Simulation summary

- C54 TiSi2, -2.4% biaxial strain in the (001) plane: PBE average DOS within approximately ±0.2 eV of the Fermi level 0.370 states/eV per atom, ΔE vs. the undeformed cell 17.74 meV/atom, average in-plane stress (tensile positive) -8.985 GPa
- Mg3Sc in Pm-3m: LDA average DOS within approximately ±0.2 eV of the Fermi level 0.929 states/eV per atom, avg. Fermi velocity vF 4.239 10⁵ m/s
- PdAu2In3 in R3m, +1.5% biaxial strain in the (0001) plane, other dimensions held: PBE average DOS within approximately ±0.2 eV of the Fermi level 0.424 states/eV per atom, average in-plane stress (tensile positive) 2.178 GPa
- cubic V3Si, +1% biaxial strain in the (111) plane, other dimensions held: revTPSS average DOS within approximately ±0.2 eV of the Fermi level 1.518 states/eV per atom
- Li2BiNbSe6 in P4/m, at 2 GPa: PBEsol average DOS within approximately ±0.2 eV of the Fermi level 0.352 states/eV per atom
- InBSb2 in P3m1: PBE average DOS within approximately ±0.2 eV of the Fermi level 0.253 states/eV per atom, avg. Fermi velocity vF 4.758 10⁵ m/s
- IrCo2 in P-3m1, +1.2% uniaxial strain along [0001]: PBE (remark: not the ground state) average DOS within approximately ±0.2 eV of the Fermi level 1.290 states/eV per atom, avg. Fermi velocity vF 3.162 10⁵ m/s, spin polarisation of the electronic states near the Fermi level -18.86 %, maximum site-projected spin moment 1.699 μB
- TaSi2 in Fm-3m: r2SCAN (remark: doubtful) average DOS within approximately ±0.2 eV of the Fermi level 0.684 states/eV per atom, avg. Fermi velocity vF 6.200 10⁵ m/s